Simulation summary

1. CaSc₂O₄ (No. 62), holes: r²SCAN with spin–orbit coupling thermoelectric power (TEP) at 900 K with doping of 1e+18 per cubic centimetre 791 μV K⁻¹, thermoelectric power (TEP) at 900 K with doping of 1e+19 per cubic centimetre 593 μV K⁻¹, thermoelectric power (TEP) at 900 K with doping of 1e+20 per cubic centimetre 396 μV K⁻¹, thermoelectric power (TEP) at 900 K with doping of 1e+21 per cubic centimetre 207 μV K⁻¹